crystal & symmetry & case & functional & remark & result \\
\hline
pentatitanium trisilicide (Ti5Si3) & P6_3/mcm, #193 & Si self-interstitial & RPBE & the same calculation in r2SCAN missed its lab check on diffusion in compounds; uses lower magnetic states in which it wasn't relaxed & Em along c 2.37 eV; Q∥c (formation plus migration), stoichiometric crystal at 300 °C 3.84 eV \\
c-boron arsenide & - & Si replacing B, charge +1 & DFT (r2SCAN) & - & distance of the silicon atom from its nominal lattice position 0.00 Å \\